Computed values

Task: estimate the r2SCAN molecular dynamics result for one impact of a neutral 35 eV Ar atom on clean Si(100)-p(2×2) with buckled dimers (normal impact, in-plane distance from the aim point 1.79 Å for outermost-layer Si and 0.84 Å for Si at depth 1.4 Å, sample at 0 K, depths referenced to the topmost host atom, negative outward) (remark: one trajectory, not a mean).
Answer: depth of the impinging particle after 31.9 fs of simulation time 0.41 Å, depth of the impinging particle after 33.2 fs of simulation time 0.52 Å, depth of the impinging particle after 81.6 fs of simulation time 1.59 Å, depth of the impinging particle after 210.7 fs of simulation time 1.18 Å, depth of the impinging particle after 303.7 fs of simulation time -0.55 Å and depth of the impinging particle after 387.7 fs of simulation time -2.50 Å

Task: estimate the r2SCAN molecular dynamics result for one impact of a neutral 15 eV Ar atom on fluorinated monoclinic HfO2(-111), with 18.3 F per nm² (incident along the normal, aimed at a point 0.1 Å from the middle of the widest gap between the top atoms, on a line that passes 1.73 Å from F 1.0 Å above the top and 1.85 Å from F 0.3 Å above the top, slab at 0 K, depths below the host's highest atom, negative above it) (remark: one trajectory, not a mean).
Answer: depth of the impinging particle after 51.5 fs of simulation time -1.46 Å, depth of the impinging particle after 64.5 fs of simulation time -2.02 Å, depth of the impinging particle after 77.5 fs of simulation time -2.63 Å, depth of the impinging particle after 90.4 fs of simulation time -3.25 Å and depth of the impinging particle after 103.3 fs of simulation time -3.87 Å